Computed values

crystal	space group	method	theoretical onset energy in excess of the band gap Eg [eV]	optical absorption edge at 10 μm⁻¹ (direct transitions only) [eV]	direct-transition absorption coefficient α(589 nm) [per μm]	ideal PCE at 0.5 μm absorber thickness (direct transitions only) [%]
Li6O12V5	P1, #1	r2SCAN+U shifted to the HSE06 gap	0.21	1.52	19	26.3